Computed values

monoclinic ordered FrZn$_{0.5}$Cd$_{0.5}$Sb$_{0.5}$As$_{0.5}$ (Cm) by PET-MAD-S 1.6 (machine-learned potential) → formation energy -0.46 eV/atom
tetragonal Cu$_{4}$MnS$_{5}$ (I-4) by HSE06 (remark: doubtful: it includes the strain energy of another functional's geometry) → formation energy -0.23 eV/atom
orthorhombic NbMo$_{2}$WC$_{4}$ (Imm2) by r²SCAN → formation energy -0.22 eV/atom
orthorhombic MoV$_{2}$Ge$_{6}$ (C222) by r²SCAN (remark: doubtful: it includes the strain energy of another functional's geometry) → formation energy -0.12 eV/atom
wurtz-stannite SnCdAg$_{2}$S$_{4}$ by r²SCAN → formation energy -0.46 eV/atom [experimental value: SnCdAg2S4 (phase not stated): formation enthalpy = -383.3 kJ/mol (298 K)]
monoclinic ordered SnSe$_{0.25}$S$_{0.25}$Te$_{0.5}$ (Pm) by r²SCAN → formation energy -0.34 eV/atom
monoclinic ordered SrPdSi$_{1.5}$Ge$_{1.5}$ (C2) by TPSS (remark: doubtful: it includes the strain energy of another functional's geometry) → formation energy -0.55 eV/atom
Ti$_{2}$CF$_{2}$ MXene, atomically thin sheet, 1L by r²SCAN (remark: doubtful: it includes the strain energy of another functional's geometry) → formation energy -2.43 eV/atom